MgZnSe2 in P63mc, (10-10) surface, 10.8 Å film / PBE / surface formation energy: 0.41 J m-2
Y2ScInN4 in I-4m2, (100) surface plane, 4.8 Å thick layer / PBE / surface formation energy: 0.80 J m-2
rock-salt InN in Fm-3m, (001) surface, 7.0 Å film / PBEsol / surface formation energy: 0.93 J m-2
In2GaAs3 in P3m1, (11-20) surface plane, 8.5 Å thick layer / PBE / surface formation energy: 0.44 J m-2
La2SO6 in C2/c, (001) surface, 4.0 Å film / PBEsol / surface formation energy: 0.75 J m-2
TiPdGe in P-62m, (10-10) surface plane, 13.2 Å thick layer / PBEsol / surface formation energy: 1.83 J m-2
HgZn3S4 in P3m1, (11-20) surface, 7.7 Å film / PET-OMAD-S (machine-learned potential) / surface formation energy: 0.33 J m-2
AuIn4 in C2/m, (100) surface plane, 6.1 Å thick layer / PET-OMat-S (machine-learned potential) / surface formation energy: 0.35 J m-2
CaAlAs in P3m1, (11-20) surface plane, 4.0 Å thick layer / r2SCAN (remark: doubtful: it includes the strain energy of another functional's geometry) / surface formation energy: 0.76 J m-2
ZrTiSi4 in Amm2, (010) surface, 3.6 Å film / PBEsol / surface formation energy: 2.24 J m-2
YNbO4 in P21, (001) surface plane, 10.6 Å thick layer / MACE-MPA-0+D3(BJ) (machine-learned potential) / surface formation energy: 2.17 J m-2
MnFe6 in C2/m, (100) surface plane, 4.4 Å thick layer / SevenNet-0 (machine-learned potential) / surface formation energy: 1.87 J m-2